formula & case & functional & remark & ε(+2/+1) − E_VBM, Si [eV] \\
\hline
Si vacancy close to the Si(001)/SiO2 interface in model no. 3 & Δz = 2.0 Å into Si from interface 2, site with coordination 4 (all Si) & r²SCAN & one site in one model; one charge is only metastable; a nearby site is lower; a lower state of another sort isn't counted; the same calculation in HSE06 missed its lab check & -0.19 \\